First-principles data

formula & symmetry & system & theory & ionization energy [eV] \\
\hline
AgCd$_2$AlSe$_4$ & I-42m & (100) face, 9.0 Å thin film & HISS & 6.77 \\
Bi2Si2O7 & C2/m & (110) surface, 5.6 Å film & r2SCAN & 6.50 \\
barium orthogermanate & I4/mmm & (001) face, 6.5 Å thin film & LDA & 3.31 \\
Cd$_4$ZnSeTe$_4$ & R3m & (11-20) face, 4.5 Å thin film & HSE06 & 5.97 \\